DFT results

[DFT-r2SCAN] Ag3ZnIn in P-1: mean imaginary relative permittivity ε″ due to interband transitions in the 800–2500 nm range = 47.6, volume-normalized absorption cross-section of a small spherical particle in water, averaged over λ = 700–1350 nm = 2.6 μm² per μm³, volume-normalized absorption cross-section of a small spherical particle in water, averaged over λ = 400–700 nm = 12.7 μm² per μm³
[DFT-r2SCAN] NdNiGe2 in Cmcm: mean imaginary relative permittivity ε″ due to interband transitions in the 800–2500 nm range = 23.7, volume-normalized absorption cross-section of a small spherical particle in water, averaged over λ = 700–1350 nm = 6.7 μm² per μm³, volume-normalized absorption cross-section of a small spherical particle in water, averaged over λ = 400–700 nm = 15.2 μm² per μm³
[DFT-r2SCAN] YTiSi in P4/nmm: mean imaginary relative permittivity ε″ due to interband transitions in the 800–2500 nm range = 19.1, volume-normalized absorption cross-section of a small spherical particle in water, averaged over λ = 700–1350 nm = 5.5 μm² per μm³, volume-normalized absorption cross-section of a small spherical particle in water, averaged over λ = 400–700 nm = 14.6 μm² per μm³
[DFT-r2SCAN] Er2Rh12Ge7 in P-6: mean imaginary relative permittivity ε″ due to interband transitions in the 800–2500 nm range = 46.8, volume-normalized absorption cross-section of a small spherical particle in water, averaged over λ = 700–1350 nm = 4.1 μm² per μm³, volume-normalized absorption cross-section of a small spherical particle in water, averaged over λ = 400–700 nm = 16.3 μm² per μm³
[DFT-r2SCAN] Nb6GeC3 in P21/m: mean imaginary relative permittivity ε″ due to interband transitions in the 800–2500 nm range = 46.3, volume-normalized absorption cross-section of a small spherical particle in water, averaged over λ = 700–1350 nm = 4.3 μm² per μm³, volume-normalized absorption cross-section of a small spherical particle in water, averaged over λ = 400–700 nm = 12.7 μm² per μm³
[DFT-r2SCAN] Fe8Ir in R-3: mean imaginary relative permittivity ε″ due to interband transitions in the 800–2500 nm range = 37.8, volume-normalized absorption cross-section of a small spherical particle in water, averaged over λ = 700–1350 nm = 4.8 μm² per μm³, volume-normalized absorption cross-section of a small spherical particle in water, averaged over λ = 400–700 nm = 14.4 μm² per μm³
[DFT-r2SCAN] MgPd2Sn2 in Pmmn: mean imaginary relative permittivity ε″ due to interband transitions in the 800–2500 nm range = 30.3, volume-normalized absorption cross-section of a small spherical particle in water, averaged over λ = 700–1350 nm = 4.9 μm² per μm³, volume-normalized absorption cross-section of a small spherical particle in water, averaged over λ = 400–700 nm = 22.4 μm² per μm³
[DFT-r2SCAN] Ca2PrRh in Pnma: mean imaginary relative permittivity ε″ due to interband transitions in the 800–2500 nm range = 33.2, volume-normalized absorption cross-section of a small spherical particle in water, averaged over λ = 700–1350 nm = 6.3 μm² per μm³, volume-normalized absorption cross-section of a small spherical particle in water, averaged over λ = 400–700 nm = 21.7 μm² per μm³
[DFT-r2SCAN] BaPd2In3 in Cmcm: mean imaginary relative permittivity ε″ due to interband transitions in the 800–2500 nm range = 31.8, volume-normalized absorption cross-section of a small spherical particle in water, averaged over λ = 700–1350 nm = 6.6 μm² per μm³, volume-normalized absorption cross-section of a small spherical particle in water, averaged over λ = 400–700 nm = 21.4 μm² per μm³
[DFT-r2SCAN] MnFeCo6 in Amm2: mean imaginary relative permittivity ε″ due to interband transitions in the 800–2500 nm range = 17.1, volume-normalized absorption cross-section of a small spherical particle in water, averaged over λ = 700–1350 nm = 6.1 μm² per μm³, volume-normalized absorption cross-section of a small spherical particle in water, averaged over λ = 400–700 nm = 13.6 μm² per μm³
[DFT-r2SCAN] SrNi2Al9 in P6/mmm: mean imaginary relative permittivity ε″ due to interband transitions in the 800–2500 nm range = 30.8, volume-normalized absorption cross-section of a small spherical particle in water, averaged over λ = 700–1350 nm = 3.8 μm² per μm³, volume-normalized absorption cross-section of a small spherical particle in water, averaged over λ = 400–700 nm = 9.4 μm² per μm³
[DFT-r2SCAN] ScIr3B2 in P-62m: mean imaginary relative permittivity ε″ due to interband transitions in the 800–2500 nm range = 15.7, volume-normalized absorption cross-section of a small spherical particle in water, averaged over λ = 700–1350 nm = 3.5 μm² per μm³, volume-normalized absorption cross-section of a small spherical particle in water, averaged over λ = 400–700 nm = 10.4 μm² per μm³